Computed values

Formula, System, Functional, Remark, log10 of the uptake selectivity for Ru(10-10) over SiO₂ (ratio of rates) at 150 °C, log10 of the uptake selectivity for Ru(10-10) over SiO₂ (ratio of rates) at 250 °C, log10 of the uptake selectivity for Ru(10-10) over SiO₂ (ratio of rates) at 350 °C
bare Ru(10-10) versus amorphous SiO2 with 4.1 OH per nm², "initial uptake of HfCl4 with no inhibitor, precursor at 10 Pa", transition-state theory on optB88-vdW//r2SCAN+rVV10 (no better than guessing on published processes), "r2SCAN+rVV10 missed its lab check on sticking probabilities; first steps on ideal surfaces, not a film's selectivity; one patch of a glass that a learned potential made; the slab has a lower form; this approach missed its lab check on selectivity; uptake on Ru(10-10) may be too high", 0.0, 0.0, 0.1